Simulation summary

Formula & Symmetry & System & lab value & Functional & Remark & Result \\
\hline
InSc$_3$YN$_5$ & Imm2, orthorhombic & - & - & PET-OMAD-S (machine-learned potential) & - & lowest zone-center optical phonon frequency (negative if imaginary) 103.8 cm^-1 \\
InScTe$_2$ & Cm, monoclinic & - & - & LDA & - & density of states within about 0.4 eV of the Fermi energy 0.259 states/eV per atom \\
Zn$_4$MgTe$_5$ & I-4m2, tetragonal & - & - & HSE06 & - & bulk modulus B 45 GPa \\
PbAl$_2$Fe$_3$ & P-6m2, hexagonal & - & - & PBEsol+DMFT & - & largest persistent d-electron local moment in the paramagnet 1.551 Bohr magnetons; largest instantaneous d-shell moment m$_{inst}$ 2.187 Bohr magnetons; quasiparticle mass enhancement 1/Z 4.134 \\
Bi$_2$S$_2$Se & Immm, orthorhombic & - & - & PBEsol & without LO-TO splitting & ω$_{max}$(Γ) 213 cm^-1 \\
ZnMgO$_2$ & Cmmm, orthorhombic & P = 3 GPa & - & r2SCAN & - & d$_{max}$ from Zn to its first coordination shell 1.999 Å; volume change -2.260 % \\
Nb2VMn3 & P4/mmm & +3% biaxial strain in the (110) plane, other dimensions held & - & MACE-MPA-0 (machine-learned potential) & - & lowest zone-center optical phonon frequency (negative if imaginary) 74.27 cm^-1 \\
Zn$_3$LaSi & I4mm, tetragonal & - & - & WC & - & computed electronic band gap 0.00 eV \\
Bi$_4$YLa$_3$ & Cmmm, orthorhombic & shear strain of +4.5% between the [100] and [001] directions & - & BEEF-vdW & - & computed electronic band gap 0.00 eV \\
CrAu$_2$O$_2$ & P-3m1, trigonal & +0.5% biaxial strain parallel to (0001) & - & WC & doubtful: the k-mesh, or the interpolation on it, may be too coarse & magnetic moment per atom 0.54 μB per atom \\
GaCdCuS$_3$ & Cm, monoclinic & - & - & PBEsol & - & Hill-averaged shear modulus G$_H$ 27.36 GPa; Young's modulus E in the Hill approximation 73.34 GPa; Poisson's ratio (Voigt–Reuss–Hill average) 0.340; aggregate compressional wave velocity V$_P$ 4.921 km/s; polycrystalline transverse sound velocity 2.422 km/s \\
Zr$_2$CN & Pmmn, orthorhombic & - & - & PBEsol & - & average volume per atom 12.3 Å3/atom \\
TiSe$_2$ & Pbcn, orthorhombic & -0.8% biaxial strain parallel to (001) & - & GFN1-xTB (tight binding) & doubtful: it relaxed to a cell whose proportions differ from the given one's by over 8%; without LO-TO splitting & ω$_{max}$(Γ) 261 cm^-1 \\
GeSe$_2$ & I-42d, tetragonal & +3% biaxial strain parallel to (110) & - & PBEsol & without LO-TO splitting & ω$_{max}$(Γ) 286 cm^-1 \\
AlW$_3$Nb$_2$ & R-3m, rhombohedral & - & - & WC & - & density of states within about 0.2 eV of the Fermi energy 0.528 states/eV per atom \\
Ni$_3$W & Pm-3n, cubic & - & - & PBEsol & - & Poisson's ratio (Voigt–Reuss–Hill average) 0.404 \\
IrPS & P2$_1$3, cubic & +3.6% strain along the [001] axis, no transverse cell relaxation & - & SevenNet-0 (machine-learned potential) & without LO-TO splitting & ω$_{max}$(Γ) 350 cm^-1 \\
AgAu$_5$ & Cmmm, orthorhombic & uniaxially strained by -0.5% along [010] & - & PBEsol & - & average volume per atom 16.9 Å3/atom \\
Hg$_6$S$_2$Te$_3$Se & Cm, monoclinic & fixed Cd$_6$S$_2$Te$_3$Se cell & - & PBEsol & - & avg. NN distance r$_{NN}$ 2.626 Å; average distance from the Hg site to its 4 nearest neighbors 2.691 Å \\
SnSe$_3$ & P4/mmm, tetragonal & - & - & LAK & doubtful & density of states within about 0.2 eV of the Fermi energy 0.507 states/eV per atom; average Fermi velocity 9.211 10⁵ m/s \\
Cu$_4$Nb & I4/m, tetragonal & - & - & MS1 & - & E$_f$ 0.09 eV/atom \\
Ba2CN2O & R-3m & on the lattice of Sr2CN2O & - & r2SCAN50 & - & computed electronic band gap 6.58 eV \\
Ti4GaC2P & P-6m2 & - & - & PET-OMat-S (machine-learned potential) & - & E$_f$ -0.91 eV/atom \\
Sc$_4$YLa$_3$Sb$_4$ & I4mm, tetragonal & - & - & PBEsol & - & E$_f$ -0.90 eV/atom \\
InAg$_3$ & P-6m2, hexagonal & - & - & PET-OMAD-S (machine-learned potential) & - & bulk modulus B 89 GPa \\
KVCl3 & P63/mmc & - & - & HSE06 & not the ground state & computed electronic band gap 3.08 eV \\
Ba$_4$TeSe$_3$ & R-3m, rhombohedral & - & - & r2SCAN & - & E$_f$ -2.31 eV/atom \\
NiCuO$_2$ & C2/m, monoclinic & (001) plane strained biaxially by +1%, remaining dimensions unchanged & NiCuO2 (phase not stated): band gap 2.4 eV (sol-gel film, grain size 115 nm) & r2SCAN & doubtful & computed electronic band gap 0.34 eV \\
YCsTe$_2$ & R3m, rhombohedral & - & - & PBEsol & - & C$_{33}$ 59.75 GPa; C$_{44}$ 18.11 GPa; Poisson's ratio (Voigt–Reuss–Hill average) 0.265; aggregate compressional wave velocity V$_P$ 3.134 km/s; polycrystalline transverse sound velocity 1.773 km/s; Θ$_D$ (elastic) 175.0 K \\
CsIS$_2$O & Cm, monoclinic & - & - & r2SCAN & - & static dielectric constant 7.9 \\
RhIn2 & I4/mcm & - & - & vdW-DF-cx & doubtful & density of states within about 0.2 eV of the Fermi energy 0.528 states/eV per atom \\
In$_5$As$_2$Sb$_3$ & R3m, rhombohedral & +0.75% biaxial strain parallel to (11-20) & - & r2SCAN & - & average volume per atom 32.8 Å3/atom \\